{"formula": "decomposition of adsorbed CHC(C)O to adsorbed CCO and adsorbed CH on the Ir(100) surface", "xc": "harmonic transition-state theory on optB88-vdW//rev-vdW-DF2", "remark": "the same calculation in rev-vdW-DF2 missed its lab check on barriers", "log₁₀ of the forward rate constant kf (s⁻¹) at 200 °C": 6.3, "log₁₀ of the forward rate constant kf (s⁻¹) at 300 °C": 7.6, "log₁₀ of the forward rate constant kf (s⁻¹) at 400 °C": 8.5, "log10 of the site-normalized backward rate constant in s⁻¹ at unit coverages, 300 °C": -1.9}